Computed values

[r2SCAN+rVV10//rev-vdW-DF2] surface-bound Al(CH₃CH(CH₂)CH₃)F₂ on NiAl (110), Al/Ni-terminated (remark: the same calculation in rev-vdW-DF2 missed its lab check): energy of adsorption (negative = exothermic) = -2.19 eV, formation energy ΔEf with respect to solid aluminum and gaseous CH₄, HF and H₂ = -2.03 eV
[r2SCAN+rVV10] acetic acid adsorbed on α-cristobalite SiO2(101) with 2.4 OSiMe3 and 2.4 OH per nm², non-dissociative adsorption, θ = 0.61 nm⁻² (remark: not checked against measurements; distant slab atoms move, so it may depend on the cell's size; one of several forms of this termination; at best metastable, as a reacted form is lower in r2SCAN+rVV10): adsorption energy, defined as E(adsorbate/surface) − E(surface) − E(free adsorbate) = -0.83 eV
[r2SCAN+rVV10] TaCl₅ on the TiN(111) surface with a full monolayer of O substituting for the next N layer, non-dissociative adsorption, θ = 1.08 nm⁻² (remark: not checked against measurements; an idealized termination): adsorption energy, defined as E(adsorbate/surface) − E(surface) − E(free adsorbate) = -0.52 eV
[RPA@PBEsol//r2SCAN+rVV10] WF6 adsorbed on β-Si3N4(0001) with 6.0 NH2 and 6.0 NH per nm², coverage 0.67 per nm², intact (remark: not checked against measurements): adsorption energy, defined as E(adsorbate/surface) − E(surface) − E(free adsorbate) = -0.83 eV
[RPBE//rev-vdW-DF2] Ru(CO)₄ on C₂H₅-covered, Al-terminated RuAl(100) (C₂H₅ coverage 3.7 nm⁻²), surface cell area 1.07 nm² (remark: the same calculation in rev-vdW-DF2 missed its lab check on clean surfaces; it may split as it lands): energy of adsorption (negative = exothermic) = -0.11 eV, adsorption energy relative to that on the clean surface (positive = destabilized) = 1.86 eV
[r2SCAN+rVV10] SiH3(NEt2) adsorbed on fluorinated monoclinic HfO2(-111), with 18.3 F per nm², coverage 0.76 per nm², intact (remark: not checked against measurements; the surface is metastable, as it has a lower form; a bond of the surface opens): adsorption energy, defined as E(adsorbate/surface) − E(surface) − E(free adsorbate) = -0.86 eV
[RPBE-D3//r2SCAN+rVV10] Br₂/hydroxylated anatase TiO₂(001), terminal OH density 4.7 nm⁻², non-dissociative adsorption, θ = 0.78 nm⁻² (remark: not checked against measurements; the real surface's reconstruction is left out): adsorption energy, defined as E(adsorbate/surface) − E(surface) − E(free adsorbate) = -0.36 eV
[optB88-vdW//rev-vdW-DF2] SiCl3N(CH3)2 adsorbed on Si-terminated C54-TiSi2(111) (remark: the same calculation in rev-vdW-DF2 missed its lab check): energy of adsorption (negative = exothermic) = -0.79 eV, formation energy with respect to gaseous CH₄, NH₃, SiH₄, HCl and H₂ = -2.01 eV